DFT results

- bare a-Al2O3 surface, surface Al atom (bonded to 5 O; 2.4 Å below the adsorbate-free surface's top heavy atom) beside intact adsorbed ZnEt2, adsorbate coverage of 0.90 per nm²: PBEsol ΔSCF on r2SCAN+rVV10 geometries (remark: its lab check passed, but had no case like this; one small patch, and a learned potential made the glass; its calibration, in a metal, may not carry over; at best metastable, as a reacted form is lower; a bond of the surface opens) Al 2p3/2 BE (vs. E_vac of the adsorbate-free surface, one-point calibration to experiment) 80.23 eV